Calculated properties

compound & symmetry & functional & result \\
\hline
hexagonal Ba2Ir3Ge3 & No. 193 & r2SCAN+rVV10 & shear modulus G 33 GPa; elastic modulus 87 GPa \\
monoclinic KNa3Ga4Te8 & No. 3 & r2SCAN+rVV10 & ΔEf -0.71 eV/atom \\